According to r2SCAN, B≡Si3 in place of •C≡Si3 near the {0001} 4H-SiC–SiO₂ interface (1.0 Å from the SiO₂/4H-SiC(0001̄) C-face interface (interface 2), on the 4H-SiC side) (remark: one site in one model; shallow levels aren't counted) has an equilibrium charge state for E_F = E_VBM of 4H-SiC of 1 e and a stable charge q for a Fermi energy at the 4H-SiC conduction-band edge of -1 e.